Simulation summary

| Crystal | Space group | System | Method | Remark | Result |
|---|---|---|---|---|---|
| Mg3HfCo8 | P3m1 | neutral Mg vacancy (next to 12 Co and 4 Mg), 36-atom cell | r2SCAN | doubtful | total spin magnetic moment of the cell 36.05 μB |
| tetragonal tungsten molybdenum oxide (W$_4$MoO$_{12}$) | #139 | substitutional vanadium impurity at the W site, site fraction 1/8 | vdW-DF2 | - | density of states within about 0.4 eV of the Fermi energy 0.357 states/eV per atom; spin polarization near the Fermi level -2.55 %; highest spin magnetic moment among all atomic sites 1.270 μB |